Computed values

adsorbate-free Al(111) surface, ordered monolayer of the sulfonic acid C12H26O3S (R-SO3H → RSO3* + ½ H2, R = dodecyl), 3.63 molecules per nm², 1 per cell
functional: r2SCAN+rVV10 on rev-vdW-DF2 geometries
remark: not checked against measurements; a thicker slab binds a little more weakly
reaction energy per molecule relative to the uncoated surface and gas-phase molecules (negative = favorable): -3.07 eV

GaN(0001) with 7.6 × 10¹⁴ HCl/cm² adsorbed on an initial termination of 75% Ga–OH and 25% Ga–H2O, 1.05 nm² cell
functional: r2SCAN+rVV10
remark: a rebuilt layer, which a real surface needn't reach; the polar slab has an unscreened field; the starting surface has a lower form
modification-induced vacuum level shift, measured against the potential deep inside the slab: 1.30 eV

a-Si:H supercell of composition H12Si108 (hydrogen atomic fraction 10%), reaction Si-H + HBr → Si-Br + H2 of one molecule with one Si-H bond, at one 1.5 Å bond picked for a low product, with the attacked Si bonded to 1 H and 3 Si, and the leaving H to 1 Si
functional: r2SCAN+rVV10
remark: this method missed its lab check on reaction energies; a learned potential made the glass; some cells of the glass have a lower form
change in Gibbs free energy for reaction plus byproduct release to the gas at 1 bar per gaseous species and 25 °C: -0.92 eV
change in Gibbs free energy for reaction plus byproduct release to the gas at 1 bar per gaseous species and 400 °C: -0.82 eV
change in Gibbs free energy for reaction plus byproduct release to the gas at 1 bar per gaseous species and 900 °C: -0.73 eV

hydrogen-terminated germanium (111) with one Ge-H bond per top-layer atom, etch step (*Ge)SiBr3 + HF(g) + H2O(g) → *GeH + H2O(g) + SiBr3F(g) (HF breaking the last Si-Ge back bond, with H2O as the proton's relay), 1.25 nm² cell
functional: rev-vdW-DF2//r2SCAN+rVV10
remark: not checked against measurements
energy of co-adsorption of both molecules prior to reaction (exothermic negative): -0.77 eV
reaction energy ΔEr (free reactants → free products): -0.51 eV
reaction energy before product desorption (relative to isolated reactants): -0.97 eV
ΔE_des for removal of both gas-phase products: 0.46 eV